First-principles data

When YAlO$_{3}$ (space group R32, #155) (+2.4% axial strain in the [1-100] direction) is calculated with DFT (PBE) (remark: doubtful), the reciprocal of the direction-averaged inverse hole effective mass is 1.705 m_0.
When CrBrCl (space group P4/nmm, #129) is calculated with DFT (PBEsol), the magnetization M is 1.3 Bohr magnetons per atom.